First-principles data

compound, space group, case, method, result
Mn6AlBSb, P-6, ferromagnetically ordered, DFT (PBE), average DOS within approximately ±0.2 eV of the Fermi level 0.986 states/eV per atom; spin polarization ratio near the Fermi energy 32.68 %; maximum spin magnetic moment on a single atom 2.518 Bohr magnetons
half-Heusler TiPtGe, -, -, WC, hole effective mass (harmonic mean over directions) 0.645 m_0